Simulation summary

We ran r2SCAN on the (101) surface of FePdSi (Pnma) and found that its surface energy σ is 1.56 J m⁻².
When AgHg2InTe4 (I-42m, No. 121) is calculated with r2SCAN+rVV10, the ΔEf is -0.24 eV/atom.